crystal & space group & system & measured & functional & result \\
\hline
GeS2 & P42/nmc & C_S, 1 out of 16 & undoped GeS2 (amorphous): optical gap = 3.07 eV (298 K, Tauc gap) & DD-r2SCANH & calculated maximum bandgap in the neighbourhood of the Fermi energy 2.000 eV; calculated highest occupied to lowest unoccupied eigenvalue gap 2.000 eV; total spin moment per cell 2 Bohr magnetons; largest single-site spin moment (m_max) 0.884 Bohr magnetons \\
LiSb3O8 & P21/c & - & - & MS-B86bl & calculated maximum bandgap in the neighbourhood of the Fermi energy 1.671 eV; calculated highest occupied to lowest unoccupied eigenvalue gap 1.671 eV \\
zinc cadmium selenide Zn8CdSe9 & P1 & dopants far apart & - & r2SCAN & calculated maximum bandgap in the neighbourhood of the Fermi energy 1.722 eV; calculated highest occupied to lowest unoccupied eigenvalue gap 1.722 eV \\
magnesium cadmium mercury telluride MgCd3Hg4Te8 & Pmm2 & - & - & r2SCAN & calculated maximum bandgap in the neighbourhood of the Fermi energy 0.293 eV; calculated highest occupied to lowest unoccupied eigenvalue gap 0.293 eV \\